First-principles data

KH₃F₄ in R3̄c, No. 167, n-type carriers by HSE06 + SOC -> absolute Seebeck coefficient S(T = 600 K) at doping level N = 1e+18 cm⁻³ -515 μV K⁻¹, absolute Seebeck coefficient S(T = 600 K) at doping level N = 1e+19 cm⁻³ -318 μV K⁻¹, absolute Seebeck coefficient S(T = 600 K) at doping level N = 1e+20 cm⁻³ -139 μV K⁻¹
Be2Si2As3P in C2, holes by HSE06 + SOC -> absolute Seebeck coefficient S(T = 600 K) at doping level N = 1e+18 cm⁻³ 575 μV K⁻¹, absolute Seebeck coefficient S(T = 600 K) at doping level N = 1e+19 cm⁻³ 380 μV K⁻¹, absolute Seebeck coefficient S(T = 600 K) at doping level N = 1e+20 cm⁻³ 202 μV K⁻¹, absolute Seebeck coefficient S(T = 600 K) at doping level N = 1e+21 cm⁻³ 78 μV K⁻¹
K2ThF6 in P-62m, electrons by r2SCAN + SOC (remark: The electrons are so heavy that they may hop rather than move in bands, which the calculation assumes) -> absolute Seebeck coefficient S(T = 600 K) at doping level N = 1e+18 cm⁻³ -816 μV K⁻¹, absolute Seebeck coefficient S(T = 600 K) at doping level N = 1e+19 cm⁻³ -618 μV K⁻¹, absolute Seebeck coefficient S(T = 600 K) at doping level N = 1e+20 cm⁻³ -420 μV K⁻¹, absolute Seebeck coefficient S(T = 600 K) at doping level N = 1e+21 cm⁻³ -221 μV K⁻¹
β-triboron silicide, p-type transport by r2SCAN + SOC -> absolute Seebeck coefficient S(T = 600 K) at doping level N = 1e+18 cm⁻³ 630 μV K⁻¹, absolute Seebeck coefficient S(T = 600 K) at doping level N = 1e+19 cm⁻³ 433 μV K⁻¹, absolute Seebeck coefficient S(T = 600 K) at doping level N = 1e+20 cm⁻³ 250 μV K⁻¹, absolute Seebeck coefficient S(T = 600 K) at doping level N = 1e+21 cm⁻³ 129 μV K⁻¹
stannite Ag₂CdSnSe₄, p-type transport by HSE06 + SOC -> absolute Seebeck coefficient S(T = 600 K) at doping level N = 1e+18 cm⁻³ 598 μV K⁻¹, absolute Seebeck coefficient S(T = 600 K) at doping level N = 1e+19 cm⁻³ 407 μV K⁻¹, absolute Seebeck coefficient S(T = 600 K) at doping level N = 1e+20 cm⁻³ 231 μV K⁻¹, absolute Seebeck coefficient S(T = 600 K) at doping level N = 1e+21 cm⁻³ 106 μV K⁻¹
SrTiSiO5 in C2/c, holes by HSE06 + SOC -> absolute Seebeck coefficient S(T = 600 K) at doping level N = 1e+18 cm⁻³ 802 μV K⁻¹, absolute Seebeck coefficient S(T = 600 K) at doping level N = 1e+19 cm⁻³ 604 μV K⁻¹, absolute Seebeck coefficient S(T = 600 K) at doping level N = 1e+20 cm⁻³ 406 μV K⁻¹, absolute Seebeck coefficient S(T = 600 K) at doping level N = 1e+21 cm⁻³ 216 μV K⁻¹
InAlS₃ in Cmc2₁, No. 36, n-type carriers by HSE06 + SOC -> absolute Seebeck coefficient S(T = 600 K) at doping level N = 1e+18 cm⁻³ -467 μV K⁻¹, absolute Seebeck coefficient S(T = 600 K) at doping level N = 1e+19 cm⁻³ -276 μV K⁻¹, absolute Seebeck coefficient S(T = 600 K) at doping level N = 1e+20 cm⁻³ -138 μV K⁻¹, absolute Seebeck coefficient S(T = 600 K) at doping level N = 1e+21 cm⁻³ -101 μV K⁻¹
Rb₂BeF₄ (rubidium fluoroberyllate) in Pnma, No. 62, n-type carriers by r2SCAN + SOC -> absolute Seebeck coefficient S(T = 600 K) at doping level N = 1e+18 cm⁻³ -496 μV K⁻¹, absolute Seebeck coefficient S(T = 600 K) at doping level N = 1e+19 cm⁻³ -300 μV K⁻¹, absolute Seebeck coefficient S(T = 600 K) at doping level N = 1e+20 cm⁻³ -126 μV K⁻¹
LuBi₃O₆ in R3̄, No. 148, p-type transport by HSE06 + SOC -> absolute Seebeck coefficient S(T = 600 K) at doping level N = 1e+18 cm⁻³ 733 μV K⁻¹, absolute Seebeck coefficient S(T = 600 K) at doping level N = 1e+19 cm⁻³ 535 μV K⁻¹, absolute Seebeck coefficient S(T = 600 K) at doping level N = 1e+20 cm⁻³ 337 μV K⁻¹, absolute Seebeck coefficient S(T = 600 K) at doping level N = 1e+21 cm⁻³ 144 μV K⁻¹
NaAlSe₂ in I4/mcm, No. 140, p-type transport by HSE06 + SOC -> absolute Seebeck coefficient S(T = 600 K) at doping level N = 1e+18 cm⁻³ 697 μV K⁻¹, absolute Seebeck coefficient S(T = 600 K) at doping level N = 1e+19 cm⁻³ 499 μV K⁻¹, absolute Seebeck coefficient S(T = 600 K) at doping level N = 1e+20 cm⁻³ 303 μV K⁻¹, absolute Seebeck coefficient S(T = 600 K) at doping level N = 1e+21 cm⁻³ 124 μV K⁻¹
Zn₂HfO₄ in C2/m, No. 12, p-type transport by r2SCAN + SOC -> absolute Seebeck coefficient S(T = 600 K) at doping level N = 1e+18 cm⁻³ 744 μV K⁻¹, absolute Seebeck coefficient S(T = 600 K) at doping level N = 1e+19 cm⁻³ 546 μV K⁻¹, absolute Seebeck coefficient S(T = 600 K) at doping level N = 1e+20 cm⁻³ 356 μV K⁻¹, absolute Seebeck coefficient S(T = 600 K) at doping level N = 1e+21 cm⁻³ 198 μV K⁻¹
Sr3BN3 in P4/mmm, electrons by HSE06 + SOC -> absolute Seebeck coefficient S(T = 600 K) at doping level N = 1e+18 cm⁻³ -450 μV K⁻¹, absolute Seebeck coefficient S(T = 600 K) at doping level N = 1e+19 cm⁻³ -257 μV K⁻¹, absolute Seebeck coefficient S(T = 600 K) at doping level N = 1e+20 cm⁻³ -96 μV K⁻¹